NbFeCoSi (niobium iron cobalt silicide) [F4̄3m, No. 216]; optB88-vdW; mean atomic volume: 12.7 Å³ per atom
intermetallic CuTaAl₆ [P4/mmm, No. 123]; MS2; DOS within ~0.2 eV of E_F: 0.517 states/eV per atom
HfSnSe2Te2 [P-3m1], -3.6% uniaxial strain along [0001], other dimensions held; rev-vdW-DF2; lowest zone-center optical phonon frequency (negative if imaginary): 24.26 cm^-1
Ir₃Ge (iridium germanide) [I4/mcm, No. 140], at the lattice parameters of Ir₃Si; r2SCAN; mean nearest-neighbour distance: 2.488 Å; ⟨d⟩ from the Ge site to its 8 NNs: 2.534 Å
intermetallic AuMg₃Zn₂ [Amm2, No. 38]; LDA; theoretical energy band gap: 0.00 eV
intermetallic PtNi₄ [I4/m, No. 87], under uniaxial strain of -1.5% in the [110] direction; MEAM (force field); mean atomic volume: 11.7 Å³ per atom
BaCo₂B₂ (barium cobalt boride) [I4/mmm, No. 139]; PBEsol+DMFT; theoretical energy band gap: 0.00 eV
L21 TiAu₂In; PBEsol; average band velocity magnitude at E_F: 3.863 10⁵ m/s; G_H: 24.79 GPa; isotropic Young's modulus in the Voigt–Reuss–Hill (VRH) scheme: 70.34 GPa; single-crystal elastic constant C11: 148.2 GPa; single-crystal elastic constant C12: 142.4 GPa; single-crystal elastic constant C44: 69.35 GPa
Sr₃VBiO₈ (strontium vanadium bismuth oxide) [R3m, No. 160]; AM05; m_e*: 0.29 m₀
GaAl2P2As [I-4m2], +1.5% biaxial strain in the (001) plane; HSE06; theoretical minimum vertical band gap: 2.272 eV
Al5As3Sb2 [Imm2], +1% biaxial strain in the (001) plane; PBEsol; elastic strain energy: 1.418 meV/atom; average in-plane normal stress (+ tensile, − compressive): 0.912 GPa
C₃H₁₂GaN [R3m, No. 160]; r²SCAN+D3(BJ); formation enthalpy: -0.13 eV/atom
intermetallic ZrRuAl [Cmcm, No. 63]; r2SCAN; formation enthalpy: -0.69 eV/atom
intermetallic Mg₃Ca [Pm3̄m, No. 221], at the lattice parameters of Mg₃Y; PBEsol; mean nearest-neighbour distance: 3.272 Å; ⟨d⟩ from the Ca site to its 12 NNs: 3.272 Å
ordered TiS₁.₅Se₀.₅ [P3̄m1, No. 164]; r2SCAN; theoretical energy band gap: 0.00 eV
O8 Si1 Sn6 [F4̄3m, No. 216]; HISS (remark: without LO-TO splitting); ω_max(Γ): 856 cm^-1